Computed values

* ordered AlAs0.4Sb0.6 in R3m, no. 160: r2SCAN harmonic mean of the directional hole effective masses 0.256 m_0
* Sc2LiAgSe4 in Ima2, no. 46: PBEsol harmonic mean of the directional hole effective masses 0.498 m_0, enthalpy of mixing ΔH_mix from the P-421m end members ScAgSe2 and ScLiSe2 1.084 meV atom⁻¹
* Ag2TlInS4 in I-4, no. 82: r2SCAN (remark: doubtful: the gap is so narrow that the bands may be inverted) harmonic mean of the directional hole effective masses 0.144 m_0
* ScSiSe3 in R-3, no. 148, two-dimensional crystal, 1L nanosheet: LDA harmonic mean of the directional hole effective masses 0.296 m_0
* La3SiC2O9F3 in Amm2, no. 38: r2SCAN (remark: doubtful) harmonic mean of the directional hole effective masses 2.826 m_0
* Ba2HgO2Br2 in C2/m: WC (remark: doubtful) harmonic mean of the directional hole effective masses 2.819 m_0
* CaSbO4 in P-1: TASK (remark: doubtful) harmonic mean of the directional hole effective masses 8.876 m_0
* Sr2Bi2O2S3 in C2/m, no. 12: r2SCAN harmonic mean of the directional hole effective masses 0.552 m_0
* K3NaOBr2 in I4mm: rSCAN (remark: doubtful) harmonic mean of the directional hole effective masses 1.578 m_0
* Sc4Te5Se in C2: PBEsol (remark: doubtful: the gap is so narrow that the bands may be inverted) harmonic mean of the directional hole effective masses 0.129 m_0
* CsKTeSe in P3m1: TASK harmonic mean of the directional hole effective masses 2.569 m_0
* ordered CaAl0.5Ga0.5AsO in Cm, no. 8: r2SCAN harmonic mean of the directional hole effective masses 0.288 m_0, enthalpy of mixing ΔH_mix from the P63mc end members CaAlAsO and CaGaAsO 1.082 meV atom⁻¹
* AuI in C2/m: rVV10 (remark: doubtful) harmonic mean of the directional hole effective masses 0.345 m_0
* CdBr2 in R-3m, no. 166: r²SCAN+D3(BJ) (remark: doubtful) harmonic mean of the directional hole effective masses 1.261 m_0
* ordered Sr0.25Ca1.75NH in R3m, no. 160: r2SCAN (remark: doubtful) harmonic mean of the directional hole effective masses 3.144 m_0
* AlGeTe3 in P-31m, sheet, 1 layer: r²SCAN+D3(BJ) harmonic mean of the directional hole effective masses 0.235 m_0
* HgZn3S3Se in R3m: BEEF-vdW harmonic mean of the directional hole effective masses 0.324 m_0
* ordered In0.25Ga0.75Te0.25Se0.75 in Cm, no. 8, two-dimensional crystal, 1L nanosheet: r²SCAN+D4 harmonic mean of the directional hole effective masses 0.245 m_0
* HgP2 in Cm, no. 8: PBEsol (remark: doubtful: it relaxed to a cell whose proportions differ from the given one's by over 8%) harmonic mean of the directional hole effective masses 0.343 m_0, arithmetic mean of the Voigt and Reuss shear moduli 15.18 GPa, Hill Young's modulus EH 39.40 GPa, elastic stiffness coefficient c11 115.1 GPa, elastic stiffness coefficient c12 23.36 GPa
* LaAl3S6 in R3, no. 146: PBEsol harmonic mean of the directional hole effective masses 0.560 m_0, frequency of the highest optical mode at Γ in the computed cell 380.4 cm-1
* MgTl2SiSe4 in I-42m, no. 121: r2SCAN harmonic mean of the directional hole effective masses 0.624 m_0, arithmetic mean of the Voigt and Reuss shear moduli 12.03 GPa, Hill Young's modulus EH 31.80 GPa, elastic stiffness coefficient c11 45.77 GPa, elastic stiffness coefficient c12 18.72 GPa, elastic stiffness coefficient c13 16.17 GPa
* ScAsO4 in P21/c: r2SCAN harmonic mean of the directional hole effective masses 2.068 m_0, median optical transition energy 9.046 eV
* Be3Zn3SiGe5As12 in C2, no. 5: r2SCAN harmonic mean of the directional hole effective masses 0.186 m_0, enthalpy of mixing ΔH_mix from the C2 end members BeZnSi2As4 and BeZnGe2As4 1.040 meV atom⁻¹
* Cd2HgZn2Se5 in R3m: r²SCAN+D4 harmonic mean of the directional hole effective masses 0.211 m_0
* Ag2ZnGeS4 in Pmn21, no. 31: r2SCAN harmonic mean of the directional hole effective masses 0.580 m_0
* Ba2CaB2Se5S in P1: r2SCAN harmonic mean of the directional hole effective masses 0.668 m_0, enthalpy of mixing ΔH_mix from the C2/m end members Ba2CaB2S6 and Ba2CaB2Se6 1.499 meV atom⁻¹
* Pb4SnS3Se2 in Imm2, no. 44: r2SCAN (remark: doubtful) harmonic mean of the directional hole effective masses 0.117 m_0
* CaLi4AsP in P2/m: PBEsol harmonic mean of the directional hole effective masses 0.357 m_0, enthalpy of mixing ΔH_mix from the R-3m end members CaLi4P2 and CaLi4As2 2.453 meV atom⁻¹
* YSc2InN4 in C2/m, no. 12: WC harmonic mean of the directional hole effective masses 0.561 m_0
* Ca4ZnO5 in I4, no. 79: PBEsol (remark: doubtful) harmonic mean of the directional hole effective masses 2.373 m_0
* MgLaCuP2 in P3m1: PBEsol harmonic mean of the directional hole effective masses 0.380 m_0
* ordered GaP0.2As0.8 in I-4m2, no. 119: r2SCAN harmonic mean of the directional hole effective masses 0.143 m_0